Simulation summary

r²SCAN gives Cr3IrN [#221] a net magnetic moment μ of 0.3 μB per atom.

r2SCAN+rVV10 gives a (110) slab of ordered Hg0.25Zn0.75Se [#31] a surface energy per unit area of 0.4 J m-2.